amorphous oxide of In and Ga in the atomic ratio 1:5, Ga atom (bonded to 5 O at 1.82 to 2.15 Å), non-defective cell, melt-quench realization 4 by r2SCAN (remark: such values missed their lab check; a learned potential made the glass) => quadrupole interaction constant C_Q of the ⁷¹Ga nucleus -25.5 MHz, quadrupole asymmetry parameter η 0.62
amorphous Ga2O3, Ga atom (bonded to 6 O; to 4 O without the defect; 3.91 Å from the defect) at an O vacancy (charge +2; the missing O was bonded to 3 Ga; nearest metals Ga at 1.6 Å, Ga at 2.5 Å, Ga at 2.7 Å, Ga at 3.2 Å and Ga at 3.3 Å) by r2SCAN (remark: such values missed their lab check; a learned potential made the glass) => quadrupole interaction constant C_Q of the ⁷¹Ga nucleus 14.4 MHz, quadrupole asymmetry parameter η 0.69
amorphous oxide of Ga and Zn in the atomic ratio 5:1, Ga atom (bonded to 4 O; 3.27 Å from the defect) at interstitial H (charge -1; as H on metal; nearest metals Zn at 1.7 Å, Ga at 1.7 Å, Ga at 2.6 Å, Ga at 2.6 Å and Ga at 3.3 Å) by HSE06 on r²SCAN geometries (remark: such values missed their lab check; a learned potential made the glass; usually not the lowest form at this charge; the sign means little, as η is near 1) => quadrupole interaction constant C_Q of the ⁷¹Ga nucleus -12.7 MHz
amorphous Ga-Zn oxide (Ga:Zn = 1:1), Ga atom (bonded to 4 O; 3.28 Å from the defect) at an O vacancy holding one H (charge +1; as H on metal; the missing O was bonded to 2 Ga and 1 Zn; nearest metals Ga at 1.5 Å, Ga at 2.1 Å, Zn at 2.3 Å, Ga at 3.3 Å and Ga at 3.4 Å) by HSE06 on r²SCAN geometries (remark: such values missed their lab check; a learned potential made the glass) => quadrupole interaction constant C_Q of the ⁷¹Ga nucleus 19.9 MHz
amorphous In-Ga-Zn oxide (In:Ga:Zn = 1:4:1), Ga atom (bonded to 4 O; 2.36 Å from the defect) at interstitial H (charge -1; as a hydroxyl; nearest metals Zn at 2.4 Å, Ga at 2.4 Å, Ga at 2.4 Å, Ga at 2.5 Å and Ga at 2.7 Å) by LAK on r²SCAN geometries (remark: such values missed their lab check; a learned potential made the glass; metals trap two of the electrons, and in HSE06 such forms are almost never as stable as charge +1; includes a lasting rearrangement of the glass) => quadrupole interaction constant C_Q of the ⁷¹Ga nucleus -17.2 MHz